Relaxed structures from a DFT study of these cases:
- an O vacancy with added H near the interface of orthorhombic Hf0.5Zr0.5O2(100) on amorphous SiO2
- an O vacancy near the interface of orthorhombic Hf0.5Zr0.5O2(100) on amorphous SiO2

They can include metastable forms and reference structures, such as a clean host or a free molecule. Learned potentials proposed many of the starting structures, and made any amorphous part.

A periodic cell (HHf25O173Si37Zr25, charge +2, net moment 1 μB), relaxed in r2SCAN:
261
Lattice="11.3069 0 0 0.0483 11.343 0 0 0 25.8547" pbc="T T T"
O 9.664 7.912 -0.001
O 2.847 5.939 0.148
O 11.185 10.202 0.051
O 6.728 0.971 0.184
O 4.928 7.59 0.213
O 7.246 8.762 0.248
O 9.297 1.778 0.279
O 0.317 6.697 0.317
O 4.857 4.012 0.423
O 2.438 10.852 0.378
Zr 2.424 1.758 0.939
Zr 9.113 4.02 0.923
Hf 1.074 4.887 0.931
Hf 3.535 9.218 1.039
Zr 11.276 8.522 1.18
Zr 4.629 5.767 1.252
Zr 6.83 10.599 1.292
Hf 10.461 0.522 1.442
Hf 5.912 2.677 1.363
Hf 8.214 7.309 1.377
O 4.252 1.49 1.793
O 10.915 3.59 1.83
O 6.58 6.101 1.85
O 8.801 10.643 1.76
O 1.841 8.372 1.893
O 7.696 3.22 2.431
O 5.308 10.005 2.43
O 0.935 0.987 2.482
O 2.034 3.313 2.452
O 9.897 7.827 2.546
O 8.894 5.507 2.563
O 4.155 7.831 2.64
O 3.226 5.497 2.652
O 11.023 10.142 2.736
O 6.496 0.923 2.777
O 0.71 6.03 2.928
O 5.299 3.902 3.032
O 7.475 8.602 2.955
O 9.79 1.525 3.129
O 2.998 10.637 3.076
Zr 4.587 0.421 3.62
Zr 0.273 2.739 3.616
Zr 7.061 5.002 3.619
Zr 2.418 7.247 3.593
Zr 9.255 9.589 3.72
Hf 5.629 8.509 3.943
Hf 7.965 1.713 4.029
Hf 3.431 3.978 3.992
Hf 10.306 6.191 3.978
Hf 1.246 10.792 4.016
O 3.504 1.891 4.493
O 10.339 4.131 4.521
O 5.829 6.447 4.457
O 1.233 8.696 4.521
O 8.12 11.004 4.573
O 9.582 7.976 5.032
O 0.505 1.181 5.082
O 7.31 3.445 5.065
O 2.772 5.722 5.107
O 5.067 10.255 5.068
O 1.682 3.46 5.224
O 8.473 5.705 5.182
O 3.93 8.012 5.254
O 6.2 1.192 5.372
O 10.716 10.268 5.413
O 6.977 8.727 5.644
O 4.682 4.149 5.726
O 0.19 6.428 5.705
O 9.186 1.889 5.818
O 2.47 10.992 5.764
Zr 4.606 6.261 6.231
Zr 2.317 1.706 6.304
Zr 9.122 3.96 6.274
Zr 0.088 8.496 6.284
Zr 6.858 10.783 6.27
Hf 8.133 7.3 6.506
Hf 1.405 5.043 6.607
Hf 3.663 9.615 6.623
Hf 10.369 0.512 6.727
Hf 5.841 2.782 6.651
O 6.455 6.089 7.071
O 4.159 1.608 7.228
O 10.974 3.918 7.177
O 1.927 8.511 7.162
O 8.628 10.772 7.299
O 9.865 7.876 7.621
O 0.835 1.052 7.679
O 7.617 3.328 7.721
O 3.185 5.576 7.676
O 5.432 10.154 7.737
O 8.818 5.571 7.803
O 4.328 7.895 7.822
O 2.033 3.331 7.897
O 6.527 1.06 8.06
O 10.946 10.189 8.141
O 7.486 8.377 8.217
O 0.796 6.202 8.301
O 5.292 3.88 8.435
O 9.745 1.763 8.531
O 3.076 10.673 8.459
Zr 2.549 7.371 8.844
Zr 0.2 2.831 8.906
Zr 6.993 5.136 8.873
Zr 9.026 9.569 8.941
Zr 4.748 0.528 9.07
Hf 10.262 6.323 9.091
Hf 5.699 8.626 9.238
Hf 7.834 1.878 9.339
Hf 3.473 4.013 9.258
Hf 1.243 10.681 9.319
O 5.749 6.538 9.653
O 1.313 8.646 9.762
O 3.562 1.981 9.898
O 10.266 4.2 9.874
O 8.649 0.055 10.232
O 0.538 1.165 10.217
O 2.779 5.771 10.237
O 9.827 8.088 10.176
O 7.426 3.629 10.444
O 8.451 5.985 10.352
O 5.198 10.316 10.447
O 3.976 8.127 10.469
O 7.467 9.132 10.54
O 1.653 3.47 10.566
O 6.195 1.373 10.677
O 0.063 6.36 10.915
O 11.193 10.209 11.031
O 4.69 4.291 11.064
O 2.572 11.042 11.105
Zr 4.525 6.392 11.439
Hf 10.269 0.534 11.527
Zr 2.356 1.639 11.524
Zr 9.073 4.387 11.585
Hf 8.357 7.643 11.633
Zr 0.324 8.298 11.661
Hf 1.364 5.163 11.765
Zr 6.902 10.854 11.797
O 9.028 2.23 11.96
O 6.486 6.687 12.07
Hf 3.653 9.63 12.188
Hf 5.819 3.085 12.254
O 2.116 8.384 12.285
O 10.96 4 12.479
O 0.497 1.467 12.724
H 8.409 1.984 12.673
O 4.027 1.585 12.766
O 3.027 5.939 12.796
O 9.827 8.451 12.791
O 8.893 5.997 12.967
O 4.676 7.946 13.145
O 7.259 8.826 13.1
O 9.433 10.976 13.085
O 7.366 4.138 13.219
O 5.23 10.651 13.18
O 6.486 1.403 13.334
O 1.96 3.479 13.262
Si 0.375 2.915 13.429
O 0.722 6.291 13.431
Si 6.226 7.639 13.424
Si 5.042 0.788 13.833
O 4.628 3.863 13.757
Si 9.937 9.655 13.905
O 2.779 10.283 13.933
Si 7.861 5.439 14.139
O 0.252 9.53 14.118
Si 2.155 6.47 14.153
Si 3.175 3.873 14.444
O 6.735 6.574 14.553
Si 1.772 9.399 14.812
O 11.064 2.856 14.861
O 2.292 7.853 14.922
O 2.643 5.247 15.124
O 9.03 9.509 15.21
O 4.772 0.985 15.416
O 2.86 2.669 15.483
O 8.663 5.125 15.494
O 0.13 0.431 15.935
Si 10.939 1.93 16.181
Si 4.066 2.1 16.403
O 1.621 9.776 16.385
O 9.369 1.862 16.518
O 9.65 7.378 16.512
O 4.983 3.429 16.649
Si 9.19 8.916 16.716
Si 9.392 5.812 16.796
O 10.751 5.002 17.109
Si 0.449 10.634 17.075
O 0.485 2.651 17.34
O 7.424 3.256 17.428
O 10.405 9.765 17.37
O 7.779 9.044 17.523
O 3.608 1.559 17.86
Si 8.618 2.299 17.882
Si 5.972 3.749 17.894
Si 11.056 3.819 18.189
O 8.568 5.678 18.153
O 6.038 5.306 18.346
O 0.82 0.006 18.459
O 8.051 0.985 18.612
O 9.694 3.133 18.776
Si 7.066 8.911 19.005
O 5.514 2.796 19.113
Si 7.345 5.884 19.164
O 5.438 8.978 19.183
Si 4.194 1.895 19.36
O 0.705 4.298 19.361
O 7.397 7.437 19.56
O 1.251 6.881 19.681
Si 8.427 0.14 19.939
O 7.704 10.069 19.926
Si 0.295 10.942 19.929
O 0.515 9.36 20.011
O 10.047 11.26 19.999
O 4.62 0.524 20.076
O 3.257 2.68 20.438
Si 1.174 5.425 20.388
O 3.034 8.72 20.411
O 7.509 5.023 20.514
Si 1.496 8.226 20.556
Si 4.639 8.751 20.602
O 2.643 5.128 20.963
O 0.964 0.391 21.125
O 8.031 1.018 21.211
O 5.086 4.353 21.272
O 5.125 7.4 21.356
Si 3.563 3.921 21.473
Si 4.659 0.14 21.659
O 0.163 5.493 21.654
O 5.048 9.916 21.652
Si 6.588 4.601 21.777
O 0.999 7.936 22.08
O 3.249 0.384 22.357
Si 7.23 1.652 22.427
O 7.202 3.256 22.397
Si 1.675 0.601 22.547
O 5.742 1.03 22.46
Si 0.413 6.601 22.813
O 6.497 5.781 22.884
Si 5.43 7.001 22.895
O 3.349 3.658 23.063
O 1.382 2.076 23.154
O 4.067 6.63 23.666
O 10.363 6.711 23.678
O 6.119 8.226 23.727
O 1.221 10.867 23.67
O 8.05 1.287 23.784
O 1.577 6.187 23.842
Si 2.495 2.789 24.129
Si 2.793 6.887 24.656
O 3.304 1.669 24.96
O 2.626 8.413 25.176
Si 5.861 8.63 25.245
Si 7.915 1.8 25.281
Si 10.17 6.365 25.259
Si 1.132 11.034 25.257
O 1.859 3.507 25.496
O 10.675 4.712 25.512
O 7.426 3.305 25.647
O 5.191 10.047 25.666
O 0.586 1.154 25.801
O 8.627 5.812 25.809

A periodic cell (HHf25O173Si37Zr25, charge +1), relaxed in r2SCAN:
261
Lattice="11.3069 0 0 0.0483 11.343 0 0 0 25.8547" pbc="T T T"
O 11.184 10.283 0.028
O 2.873 6.017 0.145
O 6.729 1.076 0.152
O 4.944 7.659 0.209
O 7.261 8.846 0.245
O 9.302 1.888 0.279
O 0.34 6.785 0.306
O 4.867 4.114 0.403
O 2.444 10.926 0.365
Zr 2.426 1.849 0.938
Zr 9.113 4.128 0.932
Hf 1.091 4.977 0.923
Hf 3.552 9.297 1.03
Zr 11.293 8.613 1.175
Zr 4.642 5.848 1.275
Zr 6.829 10.7 1.26
Hf 10.465 0.617 1.427
Hf 5.912 2.781 1.354
Hf 8.23 7.404 1.386
O 8.796 10.743 1.738
O 4.253 1.594 1.774
O 10.918 3.692 1.818
O 6.594 6.198 1.845
O 1.861 8.451 1.871
O 7.692 3.325 2.425
O 2.031 3.418 2.435
O 5.319 10.094 2.398
O 0.937 1.096 2.461
O 9.912 7.932 2.549
O 8.899 5.614 2.572
O 4.165 7.922 2.64
O 6.49 1.025 2.743
O 3.215 5.593 2.657
O 11.039 10.24 2.682
O 0.705 6.131 2.93
O 5.291 4.024 3.008
O 7.485 8.677 2.962
O 3.009 10.731 3.037
O 9.789 1.622 3.108
Zr 4.595 0.517 3.611
Zr 0.265 2.859 3.603
Zr 7.061 5.119 3.634
Zr 2.425 7.335 3.601
Zr 9.269 9.702 3.708
Hf 5.648 8.598 3.944
Hf 7.952 1.819 4.012
Hf 3.428 4.084 4.008
Hf 10.309 6.307 3.999
Hf 1.255 10.892 3.977
O 3.488 1.991 4.459
O 10.331 4.243 4.51
O 5.82 6.537 4.461
O 1.239 8.798 4.494
O 8.097 11.105 4.537
O 0.506 1.291 5.044
O 5.067 10.344 5.029
O 7.299 3.561 5.056
O 2.752 5.819 5.122
O 9.573 8.096 5.051
O 1.674 3.563 5.23
O 8.467 5.837 5.208
O 3.94 8.09 5.247
O 6.18 1.302 5.336
O 10.705 10.39 5.276
O 4.687 4.258 5.714
O 0.175 6.52 5.722
O 6.962 8.816 5.672
O 2.465 11.087 5.727
O 9.168 2.017 5.766
Zr 2.297 1.813 6.283
Zr 9.115 4.091 6.282
Zr 4.579 6.352 6.265
Zr 0.08 8.632 6.259
Zr 6.855 10.895 6.28
Hf 10.372 0.636 6.61
Hf 5.866 2.893 6.646
Hf 8.125 7.429 6.572
Hf 3.653 9.681 6.594
Hf 1.366 5.136 6.655
O 6.436 6.231 7.106
O 1.934 8.556 7.123
O 4.141 1.745 7.179
O 10.948 3.974 7.177
O 8.672 10.855 7.219
O 0.825 1.134 7.631
O 9.884 7.976 7.649
O 7.626 3.446 7.714
O 3.154 5.658 7.698
O 5.402 10.24 7.664
O 8.79 5.696 7.832
O 11.04 10.218 7.829
O 1.993 3.399 7.944
O 4.29 7.986 7.852
O 6.539 1.15 7.987
O 0.756 6.274 8.345
O 7.516 8.576 8.322
O 9.754 1.758 8.436
O 5.247 3.948 8.43
O 3.069 10.819 8.375
Zr 4.725 0.668 8.928
Zr 6.954 5.232 8.908
Zr 2.515 7.439 8.869
Zr 9.222 9.737 8.886
Zr 0.15 2.895 8.973
Hf 1.224 10.835 9.139
Hf 10.209 6.433 9.169
Hf 7.929 1.968 9.334
Hf 3.424 4.058 9.334
Hf 5.702 8.715 9.269
O 1.224 8.782 9.644
O 5.706 6.637 9.676
O 10.288 4.37 9.828
O 3.504 1.977 9.971
O 8.347 0.033 10.141
O 0.55 1.196 10.168
O 9.62 8.16 10.231
O 2.739 5.837 10.264
O 5.158 10.489 10.27
O 7.368 3.685 10.417
O 8.392 6.009 10.387
O 10.726 10.369 10.351
O 3.904 8.228 10.538
O 6.158 1.48 10.612
O 1.597 3.553 10.635
O 7.09 9.053 10.906
O 4.697 4.321 11.046
O 11.324 6.559 11.014
O 2.266 10.865 11.121
Zr 4.469 6.428 11.449
Zr 0.153 8.666 11.436
Zr 2.191 1.579 11.524
Zr 9.075 4.318 11.511
Hf 10.103 0.501 11.558
Zr 6.676 11.026 11.61
Hf 8.251 7.592 11.816
Hf 1.257 5.29 11.86
Hf 5.926 3.086 12.133
O 6.404 6.46 12.146
O 1.844 8.253 12.293
Hf 3.369 9.527 12.304
O 10.883 4.027 12.516
O 0.287 1.523 12.623
O 8.488 11.332 12.722
O 3.031 5.841 12.847
O 9.901 8.23 12.878
O 10.933 10.408 12.92
O 3.492 1.029 12.963
O 8.788 5.867 12.995
O 6.107 1.289 13.141
O 5.189 10.429 13.075
O 7.448 3.875 13.248
O 4.625 7.809 13.174
O 1.909 3.314 13.278
Si 0.293 2.914 13.427
O 7.301 8.392 13.494
O 4.551 3.45 13.585
Si 6.124 7.33 13.561
H 8.456 11.283 13.688
Si 4.802 0.536 13.792
O 0.815 5.887 13.778
Si 10.367 9.323 14.005
Si 7.821 5.224 14.155
O 2.731 9.906 14.165
Si 2.292 6.156 14.336
Si 3.178 3.539 14.399
O 6.509 6.121 14.612
O 0.337 8.771 14.79
O 11.037 2.725 14.875
O 9.22 9.685 15.1
O 2.903 4.917 15.189
O 2.556 7.482 15.193
Si 1.905 8.971 15.179
O 4.775 0.691 15.413
O 2.868 2.365 15.473
O 8.703 5.026 15.485
O 0.38 0.326 15.961
Si 11.077 1.797 16.201
Si 4.107 1.851 16.376
O 9.52 7.407 16.398
O 5.06 3.174 16.525
O 9.521 1.589 16.593
Si 9.218 8.994 16.608
Si 9.425 5.82 16.715
O 1.804 9.585 16.69
O 10.822 5.062 17.036
Si 0.568 10.531 17.138
O 0.558 2.67 17.305
O 7.503 3.101 17.291
O 7.79 9.195 17.395
O 10.465 9.722 17.362
Si 6.045 3.608 17.738
Si 8.704 2.202 17.848
O 3.681 1.413 17.879
Si 11.096 3.855 18.105
O 6.106 5.185 18.123
O 8.647 5.626 18.099
O 0.826 0.02 18.491
O 8.078 0.977 18.677
O 9.741 3.14 18.678
Si 7.077 8.953 18.873
O 5.571 2.772 19.036
Si 7.34 5.844 18.989
O 5.466 9.102 19.167
Si 4.265 1.871 19.345
O 0.682 4.364 19.32
O 7.307 7.417 19.267
O 1.306 6.931 19.679
O 7.81 9.982 19.879
Si 8.454 0.09 19.971
Si 0.324 10.973 19.965
O 4.729 0.558 20.137
O 0.558 9.395 20.052
O 10.079 11.284 20.073
O 3.3 2.681 20.383
O 7.474 5.091 20.403
Si 1.176 5.466 20.361
O 3.093 8.776 20.414
Si 1.561 8.267 20.566
Si 4.702 8.827 20.598
O 2.636 5.119 20.926
O 1.004 0.455 21.128
O 5.089 4.382 21.191
O 7.979 0.891 21.264
O 5.2 7.465 21.329
Si 3.578 3.927 21.422
O 0.181 5.554 21.64
Si 4.704 0.183 21.719
Si 6.593 4.637 21.678
O 5.097 9.96 21.694
O 1.079 7.969 22.091
O 7.237 3.278 22.245
O 3.272 0.424 22.369
Si 7.243 1.684 22.424
Si 1.701 0.664 22.553
O 5.747 1.09 22.556
O 6.509 5.788 22.819
Si 0.455 6.645 22.814
Si 5.471 7.035 22.872
O 3.391 3.684 23.022
O 1.406 2.144 23.142
O 4.093 6.69 23.634
O 10.403 6.79 23.672
O 6.177 8.231 23.732
O 1.229 10.934 23.665
O 8.097 1.417 23.779
O 1.613 6.216 23.843
Si 2.52 2.862 24.117
Si 2.828 6.949 24.643
O 3.317 1.744 24.957
O 2.657 8.479 25.147
Si 5.884 8.686 25.235
Si 7.926 1.914 25.278
Si 10.19 6.454 25.256
Si 1.137 11.112 25.251
O 1.876 3.595 25.473
O 10.684 4.802 25.508
O 7.433 3.416 25.64
O 5.209 10.111 25.621
O 0.593 1.237 25.782
O 8.641 5.908 25.805
O 9.683 7.999 25.85

A periodic cell (HHf25O173Si37Zr25, charge -1), relaxed in r2SCAN:
261
Lattice="11.3069 0 0 0.0483 11.343 0 0 0 25.8547" pbc="T T T"
O 9.684 7.994 0.006
O 11.188 10.268 0.028
O 6.728 1.068 0.16
O 2.875 6.009 0.169
O 4.94 7.65 0.231
O 7.261 8.843 0.247
O 9.306 1.887 0.282
O 0.345 6.787 0.313
O 4.875 4.122 0.392
O 2.444 10.923 0.374
Zr 2.412 1.847 0.963
Zr 9.108 4.128 0.952
Hf 1.09 4.982 0.964
Hf 3.554 9.309 1.081
Zr 11.294 8.609 1.197
Zr 4.642 5.838 1.31
Zr 6.832 10.694 1.283
Hf 10.462 0.614 1.44
Hf 5.901 2.784 1.361
Hf 8.227 7.403 1.402
O 8.797 10.744 1.733
O 4.245 1.599 1.773
O 10.914 3.687 1.821
O 6.596 6.199 1.849
O 1.862 8.444 1.877
O 7.682 3.322 2.422
O 2.02 3.415 2.441
O 5.312 10.083 2.404
O 0.938 1.09 2.455
O 8.895 5.613 2.577
O 9.908 7.93 2.56
O 6.474 1.022 2.742
O 3.192 5.585 2.665
O 4.157 7.914 2.662
O 11.035 10.24 2.685
O 0.694 6.126 2.924
O 5.279 4.044 2.99
O 7.48 8.687 2.954
O 3.009 10.721 3.017
O 9.782 1.625 3.098
Zr 4.593 0.515 3.634
Zr 0.256 2.858 3.627
Zr 2.423 7.331 3.637
Zr 7.059 5.124 3.658
Zr 9.272 9.699 3.733
Hf 7.943 1.821 4.021
Hf 3.421 4.087 4.034
Hf 10.305 6.304 4.023
Hf 5.649 8.595 3.97
Hf 1.259 10.886 3.989
O 3.491 1.997 4.451
O 10.33 4.247 4.506
O 5.82 6.538 4.457
O 1.24 8.798 4.491
O 8.094 11.108 4.522
O 0.504 1.285 5.021
O 7.285 3.563 5.05
O 5.064 10.343 5.034
O 2.745 5.82 5.13
O 9.566 8.095 5.057
O 1.673 3.56 5.241
O 8.468 5.835 5.217
O 6.176 1.302 5.33
O 3.941 8.088 5.262
O 10.716 10.379 5.271
O 9.167 2.027 5.732
O 4.685 4.264 5.707
O 0.186 6.526 5.71
O 6.964 8.819 5.663
O 2.484 11.091 5.706
Zr 2.296 1.812 6.314
Zr 9.101 4.092 6.312
Zr 4.569 6.357 6.304
Zr 0.076 8.63 6.288
Zr 6.853 10.9 6.3
Hf 10.357 0.641 6.607
Hf 8.121 7.438 6.606
Hf 3.655 9.689 6.628
Hf 5.852 2.894 6.671
Hf 1.356 5.136 6.691
O 6.431 6.243 7.101
O 1.931 8.576 7.125
O 4.136 1.75 7.188
O 10.933 3.995 7.173
O 8.676 10.838 7.181
O 0.816 1.122 7.582
O 9.886 7.979 7.649
O 7.615 3.458 7.706
O 3.144 5.665 7.697
O 5.412 10.246 7.675
O 8.787 5.71 7.849
O 11.031 10.223 7.832
O 4.277 7.991 7.867
O 6.546 1.168 7.968
O 1.964 3.404 7.967
O 0.748 6.311 8.329
O 7.512 8.58 8.316
O 9.739 1.767 8.352
O 5.23 3.962 8.414
O 3.064 10.823 8.368
Zr 6.961 5.241 8.93
Zr 2.506 7.441 8.899
Zr 9.233 9.743 8.902
Zr 4.751 0.649 8.987
Zr 0.096 2.892 9.004
Hf 1.224 10.839 9.142
Hf 10.212 6.444 9.225
Hf 5.708 8.719 9.322
Hf 7.907 1.933 9.365
Hf 3.423 4.025 9.373
O 1.208 8.791 9.646
O 5.694 6.628 9.683
O 10.397 4.467 9.86
O 8.3 0.017 10.031
O 3.498 1.971 9.985
O 0.685 1.225 10.084
O 2.724 5.818 10.255
O 9.612 8.183 10.251
O 5.132 10.465 10.297
O 7.326 3.691 10.374
O 8.383 5.987 10.42
O 10.702 10.429 10.375
O 6.075 1.476 10.552
O 3.885 8.205 10.555
H 9.606 2.32 10.706
O 1.605 3.546 10.676
O 7.055 8.988 10.908
O 4.712 4.311 11.043
O 0.059 6.635 11.021
O 2.243 10.831 11.122
Zr 2.165 1.556 11.523
Zr 4.463 6.395 11.458
Zr 0.171 8.733 11.469
Zr 9.011 4.213 11.564
Hf 9.9 0.432 11.689
Zr 6.779 11.047 11.693
Hf 1.196 5.273 11.836
Hf 8.255 7.593 11.847
Hf 5.995 3.029 12.1
O 6.391 6.425 12.172
O 1.85 8.288 12.329
Hf 3.393 9.548 12.311
O 10.831 3.985 12.547
O 0.199 1.507 12.581
O 8.505 10.884 12.629
O 2.975 5.819 12.815
O 9.919 8.23 12.893
O 3.469 0.933 12.972
O 8.798 5.868 13.021
O 10.994 10.403 12.955
O 6.102 1.264 13.147
O 5.212 10.388 13.118
O 4.603 7.77 13.192
O 1.882 3.238 13.286
O 7.416 3.912 13.298
Si 0.265 2.865 13.428
O 7.297 8.349 13.521
O 4.534 3.383 13.552
Si 6.107 7.308 13.574
Si 4.804 0.497 13.794
O 0.777 5.834 13.779
Si 10.332 9.347 14.015
Si 7.813 5.251 14.175
O 2.751 9.879 14.201
Si 2.259 6.118 14.311
Si 3.174 3.497 14.366
O 6.497 6.131 14.66
O 0.308 8.79 14.825
O 11.052 2.679 14.9
O 2.9 4.883 15.151
O 2.506 7.436 15.189
Si 1.888 8.94 15.17
O 9.215 9.638 15.156
O 4.786 0.684 15.423
O 2.871 2.357 15.49
O 8.688 5.036 15.52
O 0.399 0.291 15.994
Si 11.089 1.758 16.22
Si 4.12 1.844 16.37
O 5.073 3.168 16.544
O 9.558 7.379 16.483
O 9.536 1.554 16.63
Si 9.243 8.968 16.642
Si 9.431 5.793 16.747
O 1.816 9.532 16.706
O 10.819 5.01 17.061
Si 0.59 10.485 17.154
O 0.562 2.626 17.342
O 7.519 3.085 17.318
O 7.816 9.161 17.448
O 10.48 9.702 17.418
Si 6.059 3.594 17.75
O 3.696 1.41 17.883
Si 8.709 2.169 17.868
Si 11.095 3.811 18.13
O 8.669 5.593 18.148
O 6.123 5.17 18.154
O 0.917 11.313 18.515
O 8.06 0.951 18.696
O 9.743 3.096 18.718
Si 7.096 8.924 18.909
Si 7.357 5.82 19.022
O 5.583 2.764 19.056
O 5.479 9.072 19.191
Si 4.275 1.861 19.347
O 0.674 4.333 19.349
O 7.321 7.391 19.322
O 1.287 6.91 19.697
O 7.808 9.963 19.927
Si 8.456 0.072 19.987
Si 0.331 10.955 19.977
O 4.735 0.546 20.143
O 0.545 9.376 20.106
O 10.084 11.274 20.064
O 3.31 2.668 20.39
O 7.482 5.064 20.439
Si 1.17 5.442 20.379
O 3.091 8.745 20.412
Si 1.558 8.242 20.585
Si 4.699 8.801 20.612
O 2.639 5.104 20.929
O 0.992 0.451 21.143
O 5.087 4.373 21.212
O 7.999 0.885 21.282
Si 3.577 3.911 21.436
O 5.194 7.446 21.355
Si 4.698 0.17 21.723
Si 6.59 4.621 21.707
O 0.188 5.529 21.669
O 5.075 9.943 21.704
O 1.097 7.938 22.113
O 7.224 3.258 22.274
O 3.267 0.428 22.364
Si 7.247 1.662 22.445
Si 1.696 0.664 22.567
O 5.754 1.059 22.561
O 6.507 5.776 22.843
Si 0.465 6.622 22.843
Si 5.465 7.021 22.901
O 3.383 3.672 23.031
O 1.398 2.146 23.148
O 4.09 6.668 23.655
O 10.409 6.782 23.685
O 1.234 10.929 23.673
O 8.099 1.397 23.796
O 6.165 8.224 23.751
O 1.623 6.196 23.867
Si 2.51 2.857 24.14
Si 2.83 6.944 24.676
O 3.305 1.731 24.962
O 2.663 8.477 25.156
Si 7.925 1.907 25.295
Si 10.192 6.45 25.277
Si 5.873 8.68 25.26
Si 1.139 11.103 25.264
O 1.872 3.592 25.489
O 10.686 4.804 25.524
O 7.433 3.411 25.636
O 5.202 10.107 25.635
O 0.587 1.229 25.779
O 8.639 5.905 25.811
